T-phase (P42/nmc) Hf0.5Zr0.5O2 (100) film with 12 layers of metal ions and vacuum on both sides, indexed with a = 3.6 Å, b = 3.6 Å, c = 5.2 Å, alternating Hf/Zr layers, no adsorbates
functional: r²SCAN+rVV10
remark: not checked against measurements; it may have no barrier to the lower form; only metastable
mean d(M–O_3c) on the lower-E_vac face: 2.15 Å
average Bader charge of 3-fold cation-coordinated oxygen at the lower-vacuum-level surface: -1.32 e

a free-standing (011) film of 4 cation layers cut from polar orthorhombic (Pca21) ZrO2, polar axis c, with 3 H2O taken up on each face and 1 × (H⁺ taken off on the positive face and H⁺ added on the negative face) per 38 Å² cell
functional: r²SCAN+rVV10
remark: not checked against measurements
average bond length of 3-fold coordinated O at the positive polar surface: 2.10 Å
average net atomic charge (Bader) of oxygen with 3 cation neighbors at the polarization's positive face: -1.30 e
average cation–OH bond length for 1-fold coordinated OH on the positive polar surface: 2.09 Å
mean q_Bader of OH bound to 1 cation (P+ surface): -0.69 e
average M–(μ_2-OH) bond length at the P+ surface: 2.21 Å
average net Bader charge of 2-fold cation-coordinated OH at the positive polar surface: -0.71 e

free-standing (011)-oriented film of polar orthorhombic HfO2 (Pmn21, 5 cation layers thick), indexed on a 3.4 × 5.1 × 3.8 Å cell, with 4 H2O taken up on each face per 43 Å² cell, faces named by its polarization as cut
functional: r²SCAN+rVV10
remark: not checked against measurements; the film left that phase as it relaxed, and what it became depends on the search
average bond length of 3-fold coordinated O at the positive polar surface: 2.11 Å
average net atomic charge (Bader) of oxygen with 3 cation neighbors at the polarization's positive face: -1.31 e
average bond length of 4-fold coordinated O at the positive polar surface: 2.18 Å
average net atomic charge (Bader) of oxygen with 4 cation neighbors at the polarization's positive face: -1.35 e
average cation–OH bond length for 1-fold coordinated OH on the positive polar surface: 2.12 Å
mean q_Bader of OH bound to 1 cation (P+ surface): -0.70 e

a free-standing (010) film of 10 cation layers cut from β (C2/m) Ga2O3, indexed on a 12.2 × 3.0 × 5.8 Å cell, with 7 H2O taken up on each face per 69 Å² cell
functional: r²SCAN+rVV10
remark: not checked against measurements
average metal–oxygen bond distance for surface O bonded to 3 cations: 1.90 Å
average Bader charge of surface O_3c: -1.30 e
average M–OH bond length for surface OH coordinated to 1 cation: 1.90 Å
net Bader charge averaged over surface OH units each bonded to 1 metal ion: -0.68 e
average M–OH bond length for surface OH coordinated to 2 cations: 1.93 Å
average q_Bader of surface OH bound to 2 cations: -0.66 e